Simulation summary

TM predicts that Sn6TeSe (Pmm2, #25) ((010) biaxial strain, ε∥ = +1.6%, ε⊥ = 0) (remark: doubtful) has an electronic DOS in a window of about ±0.4 eV centered on the Fermi energy of 0.401 states/eV per atom.
r²SCAN predicts that Ta2AsP (Imm2, #44) (50% unlike-species pairs, Imm2 ordering) has an electronic DOS in a window of about ±0.4 eV centered on the Fermi energy of 0.192 states/eV per atom and an energy per atom referenced to the Imm2-ordered phase with 17% unlike pairs of -2.943 meV atom⁻¹.
PBEsol predicts that HfRhGe (Pnma, #62) has an electronic DOS in a window of about ±0.4 eV centered on the Fermi energy of 0.609 states/eV per atom, a Voigt–Reuss–Hill shear modulus of 88.35 GPa, a Hill-averaged Young's modulus of 229.6 GPa, a Poisson's ratio from the Hill-averaged bulk and shear moduli of 0.299, an isotropic aggregate VP of 5.032 km s⁻¹ and an isotropic aggregate VS of 2.692 km s⁻¹.
r2SCAN+rVV10 predicts that TaW3Se8 (P-6m2, #187) (under biaxial strain of +1.6% in the (0001) plane) has an electronic DOS in a window of about ±0.4 eV centered on the Fermi energy of 0.196 states/eV per atom.